First-principles data

In₂PbGeTe₂ in Cm, (001) biaxial strain, ε = +2% by rVV10 (remark: without LO-TO splitting) → highest Γ-point phonon frequency 199 1/cm
ZrPt₂ in Immm by PET-MAD-S 1.6 (machine-learned potential) → E_form -1.1 eV per atom